Simulation summary

tetragonal Ga2 In1 Ir5 Y2 (space group P4/mbm, #127), Ir-193 Mossbauer data; r2SCAN; ⟨δ⟩ relative to Ir metal: -0.47 mm/s
rhombohedral C4 Mo1 N1 Ti4 (space group R-3m, #166); r2SCAN; elastic constant C11: 563 GPa; elastic constant C12: 143 GPa; elastic constant C13: 160 GPa; elastic constant C33: 546 GPa; elastic constant C44: 214 GPa; elastic constant C14: 15.6 GPa
triclinic C15H18N2 (space group P-1, #2); r²SCAN+rVV10; minimum H–N interatomic distance: 1.03 Å; minimum C–H interatomic distance: 1.08 Å; minimum C–N interatomic distance: 1.34 Å; distance between nearest carbon atoms: 1.38 Å
monoclinic Pt1 Se4 U1 (space group P2/m, #10); r²SCAN+rVV10; net magnetic moment μ: 0.0 μB/atom
MnGaBrCl4 (space group C2/m); r²SCAN+U+rVV10; avg. Bader charge (Mn): 1.39 e; avg. Bader charge (Ga): 1.65 e; avg. Bader charge (Br): -0.62 e; avg. Bader charge (Cl): -0.61 e
orthorhombic B2 K1 Nb1 O6 (space group Pmn21, #31); r2SCAN; distance to the convex hull: 10 meV atom⁻¹; crystal binding energy relative to isolated atoms: 6.37 eV/atom; mass per unit volume: 3.06 g cm⁻³
orthorhombic Cu4 Sc1 Y1 (space group Immm, #71); r2SCAN; optical dielectric constant (real part, 633 nm): -12; imaginary part of the relative permittivity at 633 nm: 8.0
tetragonal C1 Mn1 Sc2 Sn1 (space group P4/mmm, #123); r2SCAN; absolute value of the nuclear quadrupole coupling constant of manganese: 106 MHz; highest zero-field quadrupole resonance frequency of the Mn nuclei: 31.7 MHz; electric field gradient V_zz at Sn: -7.99 ×10²¹ V/m²; asymmetry parameter of the electric field gradient at Sn: 0.22; electric field gradient V_zz at C: 0.32 ×10²¹ V/m²; asymmetry parameter of the electric field gradient at C: 0.33
monoclinic Ge1 Ir1 Si1 Y2 (space group C2/m, #12), Ir-193 Mossbauer data; r2SCAN; Ir isomer shift relative to Ir metal: -0.03 mm/s
Mg15Cu (space group P-6m2); r2SCAN; free-carrier plasma frequency: 5.89 eV; RMS Fermi velocity: 8.99 ×10⁵ m/s; figure of merit ρ_0λ: 13.8 ×10⁻¹⁶ Ω m²; lowest plasma frequency ω_p: 5.83 eV; maximum Drude plasma frequency: 6.00 eV; electrical resistivity times electron mean free path (ρ·λ) for transport along the best axis: 13.2 ×10⁻¹⁶ Ω m²
monoclinic Cu1 Fe2 Pd8 (space group C2/m, #12); r2SCAN; (ρλ)_max (worst transport axis): 18.0 ×10⁻¹⁶ Ω m²; spin polarisation of the current: 63 %
monoclinic Br8 Hg1 Np1 Tl2 (space group P2/m, #10), Np-237 Mossbauer data; r2SCAN; Np Mössbauer isomer shift with respect to NpAl2: -1 mm/s